Calculated properties

Q: What does PBEsol give for the band of the Si-O stretch of OH bonded to Si (mixed with the motion of the slab's own bonds; the higher in wavenumber of 2 such; one mode per cell) at the reacting site before the step Al-O-H* + HfCl4 → Al-O-HfCl3* + HCl (earlier: AlMe3 monomer binds at O-H and loses Me as CH4, then H2O replaces the grafted group's Me with OH, releasing CH4 (twice)) on α-cristobalite SiO2(101) surface with 4.9 single silanol groups per nm² (1.6 nm² cell)?
A: The mean length of the bonds involved in the stretch is 1.623 Å.

Q: What does PBEsol ΔSCF on r2SCAN+rVV10 geometries give for an O atom (bonded to H and C, and to Zn of the surface; donating an H bond to O) of intact adsorbed hexafluoroacetylacetone (enol) on hydroxylated (0001) slab of wurtzite ZnO (bridging OH: 5.6 nm⁻²) (coverage 0.92 per nm²) (remark: its lab check passed, but had no case like this; the slab has an unscreened polarization field; the slab's own field lowers the top's lines by roughly 0.2 eV against the substrate's; a bond of the surface opens)?
A: The BE(O 1s) relative to E_vac of the surface prior to adsorption (single-line experimental calibration) is 536.00 eV and the O 1s binding energy shift relative to the substrate peak is 2.47 eV.

Task: estimate the HSE06 result for interstitially incorporated O close to where the SiO2 film meets the 4H-SiC(11-20) substrate (0.6 Å into the amorphous SiO2 from interface 1, bonded to 2 Si at charge +2, bonded to 2 Si at charge -2) (remark: one site in one model; shallow levels aren't counted; its rebonding leaves an atom further out short of a bond; the defect moves or rebonds away from this site; its depth differs with its charge).
Answer: q(EF = E_VBM), 4H-SiC 2 e and q(EF = EC), 4H-SiC -2 e

Q: What does rev-vdW-DF2 give for an ordered monolayer of the sulfonic acid C8H18O3S (R-SO3H → RSO3* + ½ H2, R = octyl) on bare (111)-oriented iridium surface (remark: not checked against measurements; a thicker slab probably binds a little more strongly; a small difference, which magnifies errors)?
A: The reaction energy per additional molecule as coverage goes from 3.93 to 4.49 nm⁻² (negative if favourable) is -1.3 eV and the reaction energy per additional molecule as coverage goes from 4.49 to 5.24 nm⁻² (negative if favourable) is -0.6 eV.

Q: What does PBEsol on HSE06 geometries give for an Y–H defect pair (Y_Zr–H_i) in HfZrO4 in #7 (polar orthorhombic phase, Hf and Zr in alternate (001) planes, charge +1, spin 1/2, about C1 symmetry, nucleus: Zr with 7 O at 2.07 to 2.20 Å and 1 H at 2.43 Å, 3.2 Å from the atom with the most spin) (remark: a lower, rearranged state exists)?
A: The ⁹¹Zr quadrupole coupling constant CQ is 10.7 MHz and the Voronoi spin population of the atom is -0.004 electrons.

Q: What does rev-vdW-DF2 give for solid Ca(C13H25N2)2 (C13H25N2 has SMILES CC(=CC(C)=NC(C)(C)C)[N-]C(C)(C)C) (molecular crystal, space group P21/c, 4 formula units per primitive cell, hypothetical packing copied from the Sr analogue) (remark: this method missed its lab check on differences between like compounds; this functional's sublimation energies depend on the pseudopotentials)?
A: The electronic sublimation energy (no vibrational corrections) is 146.9 kJ mol⁻¹, the enthalpy of sublimation at 298 K, estimated as the static sublimation energy minus 2RT is 141.9 kJ mol⁻¹, the cohesive energy of the crystal relative to unrelaxed molecules is 154.3 kJ mol⁻¹ and the energy change upon gas-phase geometry optimization of a molecule extracted from the crystal is -7.4 kJ mol⁻¹.

Task: estimate the HSE06 on r2SCAN geometries result for an O atom (bonded to 1 In and 2 Ga; 3.33 Å from the defect) at an O vacancy with one H 2.1 Å away (charge -1; as H on metal; the missing O was bonded to 3 Ga; the metals nearest to the vacant site are Ga at 1.7 Å, In at 1.7 Å, Ga at 2.7 Å, Ga at 3.3 Å and Ga at 3.4 Å) in non-crystalline In-Ga oxide of metal composition In:Ga = 1:1 (remark: such values missed their lab check; a learned potential made the glass; metals trap two of the electrons, and in HSE06 such forms are almost never as stable as charge +1; includes a lasting rearrangement of the glass).
Answer: ¹⁷O C_Q 3.72 MHz

Task: estimate the PBEsol ΔSCF on r2SCAN geometries result for a vacancy of O next to a vacancy of Sc in cubic Sc2O3 in Ia-3 (charge -3, on the Sc site with 6 O at 2.12 Å, atom: Sc with 5 O at 2.07 to 2.23 Å, 2.0 Å from the defect) (remark: such values missed their lab check, which had only other elements; less sure, as charge may have moved towards the hole).
Answer: Sc 2p core-level shift relative to the same site in the perfect crystal -1.67 eV and Sc 2p core-level shift with respect to the site-averaged pristine bulk value -1.69 eV

Task: estimate the r²SCAN result for vacancy-mediated migration of Os in NbC in #225 (on Nb's site, paired with a vacancy of Nb) (remark: this method missed its lab check).
Answer: diffusion activation energy at constant vacancy concentration 3.93 eV

Task: estimate the r2SCAN on r2SCAN+rVV10 geometries result for a surface Ge atom (bonded to H, Si and Ge, and to C of the adsorbate; 0.1 Å above the adsorbate-free surface's top heavy atom) beside intact adsorbed CH2 on (100)-oriented Si0.5Ge0.5 in the 2×1 dimer reconstruction with one chemisorbed H at every dimer atom (coverage 0.82 per nm²) (remark: one random arrangement of the alloy; partly dissociated, with a bond stretched by over 18%; at best metastable, as a reacted form is lower; a bond of the surface opens).
Answer: Ge Bader charge (ground state) 0.57 e and atoms-in-molecules (AIM) charge on Ge with the core vacancy present and its charge counted 0.22 e

Q: What does harmonic transition-state theory on optB88-vdW//rev-vdW-DF2 give for AlH(N(CH3)3)* decomposition to AlH* and N(CH3)3* on the aluminum-terminated (10-11) surface of Ni2Al3 (remark: the same calculation in rev-vdW-DF2 missed its lab check on barriers)?
A: The log10 of the forward rate constant in s⁻¹ at 200 °C is 7.3, the log10 of the forward rate constant in s⁻¹ at 300 °C is 8.4, the log10 of the forward rate constant in s⁻¹ at 400 °C is 9.2 and the common logarithm of the rate constant of the back reaction in s⁻¹ per site, at 300 °C and unit coverages is 6.9.

Q: What does HSE06 ΔSCF on r2SCAN geometries give for a Mg–Ti defect pair (Mg_Zr–Ti_Zr) in monoclinic ZrO2 in #14 (charge -2, atom: Mg with 7 O at 2.08 to 2.53 Å, part of the defect) (remark: such values missed their lab check, which had only other elements; the frozen core may make Mg's shifts 10 to 20% too large)?
A: The Mg 2p XPS chemical shift vs. Mg on the Zr site (q = -2) is 0.17 eV.

Q: What does rev-vdW-DF2 give for the band of the W-C stretch of C bonded to O and W (mixed with the skeletal bend at C bonded to O and W; 2 modes per cell) at the reacting site after the step W(CO)6 → W(CO)5* + CO* on bare Mo(110) (1.1 nm² cell) (remark: not checked against measurements; the product may have lower forms)?
A: The IR band intensity per simulation cell (electric field along the surface normal) is 9.6 km/mol.

Q: What does r²SCAN give for a P–P defect pair (P_In–P_In) in zinc-blende InP in #216 (charge +2, Cs symmetry, local vibrational mode: the 12th highest of 12 found about its light atoms, in a phonon gap) (remark: its lab check passed, but had no case like this; the defect has a further local mode, which wasn't calculated; further local modes may be missing; may depend on the cell's size and k-points)?
A: The harmonic vibrational frequency is 187 cm-1.

Task: estimate the transition-state theory on RPBE//r2SCAN+rVV10 result for the reaction H2O(g) → OH* + H* (dissociative adsorption) at two atoms of one trimer (bare As and bare As) on clean InAs(111)B-2×2 (1.92 nm² cell) (remark: r2SCAN+rVV10 missed its lab check on barriers).
Answer: base-10 logarithm of the per-site rate (s⁻¹, per free site) of barrier crossing from the gas at 1 Torr and 400 °C -8.5, base-10 logarithm of the per-site rate (s⁻¹, per free site) of barrier crossing from the gas at 1 Torr and 550 °C -6.5 and base-10 logarithm of the per-site rate (s⁻¹, per free site) of barrier crossing from the gas at 1 Torr and 700 °C -5.0

Task: estimate the ωB97X-D3(BJ) result for the reactant complex of the gas-phase ligand exchange Mo((CH3)3CN)2(N(CH3)2)2 + SiH2Cl2 → MoH((CH3)3CN)2(N(CH3)2) + SiHCl2N(CH3)2 (singlet).
Answer: Si-N bond distance (bond that forms during the reaction) 2.02 Å and Mayer bond order for the silicon–nitrogen bond established in the course of the reaction 0.57

Task: estimate the PBEsol result for the band of the antisymmetric Hf-O stretch of OH bonded to two Hf (mixed with the antisymmetric Hf-N stretch of NH bonded to three Hf; one mode per cell) at the reacting site after the step N-H* + HfCl4 → N-HfCl3* + HCl on aminated monoclinic HfO2(001) covered with bridging NH2 (3.8 per nm²) and bridging OH (3.8 per nm²) (1.1 nm² cell) (remark: not checked against measurements; the product may have lower forms; less sure, as it couples to atoms that were held; rough, from few k-points).
Answer: IIR per cell (in-plane, x + y) 8.0 km/mol

Q: What does LAK with a full core hole on r2SCAN geometries give for an O atom (of a hydroxyl; neighbours Ga at 1.97 Å (which has 4 O), In at 2.14 Å (5 O), Zn at 2.47 Å (4 O); H at 0.981 Å; 0.98 Å from the defect) at interstitial H (charge +1; as a hydroxyl; nearest metals Ga at 2.4 Å, In at 2.7 Å, Zn at 2.9 Å, In at 2.9 Å and Zn at 3.2 Å) in a-InGaZnO4 (low density, 4.75 g/cc) (1 eV broadening, energy scale calibrated to ZnO's measured peak) (remark: not checked against measurements; a learned potential made the glass)?
A: The σ_abs at the only O K-edge peak is 1.91 Mb.

Q: What does r2SCAN+rVV10 give for silicon-doped tetragonal-phase Hf0.75Zr0.25O2 (P42/nmc), doping level 3.12% of cation sites (stress-free, one quasi-random Hf23Zr8SiO64 cell) (remark: the tetragonal cell is distorted, and is tetragonal only on average)?
A: The volume per cation is 33.25 Å3.

Task: estimate the r2SCAN+rVV10 result for Sn-doped polar orthorhombic Hf0.5Zr0.5O2 (Pca2₁) with Sn on 6.25% of cation sites (clamped to the polar phase's (001) plane at -2% biaxial strain, in its own lowest orientation, one quasi-random Hf15Zr15Sn2O64 cell).
Answer: effective coordination number of oxygen 3.4 and average bond length of O 2.134 Å

Task: estimate the HSE06 result for Li on Mg's site in MgZn7Se8 in F-43m (an ordered alloy, with the pure elements as reservoirs) (remark: not checked against measurements).
Answer: defect formation energy with EF halfway between the VBM and CBM 0.77 eV, energetically most favorable charge state, Fermi level halfway between VBM and CBM -1 e, energy of formation for net charge +1 with the electron chemical potential at the VBM 1.74 eV and energy of formation for net charge -1 with the electron chemical potential at the VBM 2.02 eV

Task: estimate the HSE06 on r2SCAN+rVV10 geometries result for tetragonal (P42/nmc) ZrO2 with La on 12.5% of the cation sites and compensating vacancies on 3.12% of the O sites (clamped to the polar phase's (111) plane at 0% biaxial strain, in its own lowest orientation, one quasi-random Zr28La4O62 cell) (remark: not checked against measurements; the polar phase is strongly distorted).
Answer: highest occupied level relative to that of the polar Pca2_1 film, aligned at the anions -0.16 eV and conduction band minimum relative to that of the polar Pca21 film (aligned at the anions) 0.14 eV

Task: estimate the r2SCAN+rVV10 result for a parallel-plate capacitor of wurtzite-type Al0.67Sc0.33N(0001) with both Pt(111) plates grounded (8 cation planes thick, ordered alloy with zigzag chains of the rarer cation, fcc Pt strained to fit the film, abrupt single-domain model, with Hf in place of all the outermost cations at its top interface) (remark: not checked against measurements; such voltages were far off in lab checks, mostly with the wrong sign).
Answer: built-in voltage Vbi (top minus bottom electron barrier, D = 0) 0.00 V

Task: estimate the HISS result for a Si dangling bond (Si₂Ge back-bonds) near the interface of SiO2 with Si0.5Ge0.5(001) strained to the Si lattice (0.8 Å into the Si0.5Ge0.5 from interface 2, total charge 0, reaction: Si• + H2 → Si-H + H) (remark: one path at one site in one model; the same calculation in HSE06 missed its lab check).
Answer: ΔE(∞), reactants and products each at infinite separation 1.08 eV